Computed values

SnSSe [#8], two-dimensional crystal, 2L; r2SCAN+D3(BJ); ⟨dNN⟩ 2.615 Å; thickness d from the bottommost to the topmost atom 9.403 Å; average interlayer spacing 6.144 Å
BaZrTe₆ [#38], two-dimensional crystal, layer number N = 1; PBE+D3(BJ); ⟨dNN⟩ 3.096 Å; thickness d from the bottommost to the topmost atom 9.624 Å; a 4.308 Å; unit-cell edge length b 4.353 Å
Pt [Fm-3m], (110) surface, 8.4 Å film; DFT-PBE; ⟨dNN⟩ 2.712 Å; geometric slab thickness excluding atomic radii 6.778 Å; separation of the closest pair of atoms 2.706 Å
In₃AsP₂(110) [#99], 8.5 Å thick film; DFT-PBE; ⟨dNN⟩ 2.592 Å; geometric slab thickness excluding atomic radii 5.843 Å; separation of the closest pair of atoms 2.338 Å
Si₂CGe(112̄0) [#160], 7.0 Å thick film; DFT-PBEsol; ⟨dNN⟩ 1.996 Å; geometric slab thickness excluding atomic radii 6.509 Å; separation of the closest pair of atoms 1.817 Å
W2CoPtP2 [Pmn21], (100) surface, 7.9 Å film; DFT-PBE; ⟨dNN⟩ 2.334 Å; geometric slab thickness excluding atomic radii 6.582 Å; separation of the closest pair of atoms 2.185 Å
BN [#187], two-dimensional crystal, 4L; rev-vdW-DF2; ⟨dNN⟩ 1.449 Å; thickness d from the bottommost to the topmost atom 9.793 Å; average interlayer spacing 3.264 Å
BaNi₂P₂(101) [#139], 7.5 Å thick film; DFT-PBE; ⟨dNN⟩ 2.423 Å; geometric slab thickness excluding atomic radii 6.303 Å; separation of the closest pair of atoms 2.179 Å
Cs₂PdPt₂Se₄(110) [#69], 11.4 Å thick film; DFT (r2SCAN); ⟨dNN⟩ 2.696 Å; geometric slab thickness excluding atomic radii 9.496 Å; separation of the closest pair of atoms 2.368 Å
CdHgZnTe₃(112̄0) [#156], 9.0 Å thick film; DFT-PBEsol; ⟨dNN⟩ 2.678 Å; geometric slab thickness excluding atomic radii 7.456 Å; separation of the closest pair of atoms 2.581 Å
SrAgCoAs₂(100) [#129], 4.4 Å thick film; DFT-PBE; ⟨dNN⟩ 2.551 Å; geometric slab thickness excluding atomic radii 2.894 Å; separation of the closest pair of atoms 2.282 Å
Na₄IrO₄(001) [#87], 4.7 Å thick film; DFT-PBEsol; ⟨dNN⟩ 2.072 Å; geometric slab thickness excluding atomic radii 2.305 Å; separation of the closest pair of atoms 1.920 Å
SnCd2Te3 [I4/mmm], (100) surface, 4.4 Å film; DFT-PBE; ⟨dNN⟩ 2.856 Å; geometric slab thickness excluding atomic radii 3.188 Å; separation of the closest pair of atoms 2.799 Å
W2Mo [C2/m], (110) surface, 9.0 Å film; DFT-PBE; ⟨dNN⟩ 2.643 Å; geometric slab thickness excluding atomic radii 7.695 Å; separation of the closest pair of atoms 2.579 Å
ZrB12 [Fm-3m], (001) surface, 11.1 Å film; DFT-PBEsol; ⟨dNN⟩ 1.745 Å; geometric slab thickness excluding atomic radii 9.726 Å; separation of the closest pair of atoms 1.639 Å
PtNiAl2 [P21], (100) surface, 4.7 Å film; DFT-PBEsol; ⟨dNN⟩ 2.431 Å; geometric slab thickness excluding atomic radii 3.028 Å; separation of the closest pair of atoms 2.421 Å